First-principles data

BaCa4Te5 (C2/m, #12) by r²SCAN -> lowest zone-center optical phonon frequency (negative if imaginary) 54.49 cm⁻¹
V2CrFe (Fm-3m, #225) by HISS -> lowest zone-center optical phonon frequency (negative if imaginary) 290.2 cm⁻¹